Calculated properties

compound; symmetry; case; theory; remark; result
Ta10NbV; C2/m; -; r2SCAN; -; ⟨d⟩ from the Nb site to its 8 NNs 2.819 Å
trigonal LuSc3O6; P3m1, No. 156; -; MACE-MPA-0 (machine-learned potential); -; ΔH_f -3.6 eV per atom
cubic Co3ZnN; Pm-3m, No. 221; -; r²SCAN+rVV10; doubtful: the cell and its end members may not have kept one structure; mixing energy relative to Co4N and Zn4N in the Pm-3m structure -218.0 meV/atom
tetragonal Hf3Si2; P4/mbm, No. 127; -; LDA; -; density of states N(E) averaged over approximately E_F ± 0.2 eV 0.731 states/eV per atom
monoclinic C2BiO3; C2/m, No. 12; -; r²SCAN+D4; doubtful; conduction-band effective mass 1.49 mₑ
orthorhombic TaHf3C4; Pmmm, No. 47; -; r2SCAN; -; ΔH_f -1.1 eV per atom
Cd3ZnS3Te; P3m1; -1.5% biaxial strain in the (0001) plane; r2SCAN; -; lattice strain perpendicular to the (0001) planes 1.154 %
LiZnSb; F-43m; -; AM05; -; lowest zone-center optical phonon frequency (negative if imaginary) 151.7 1/cm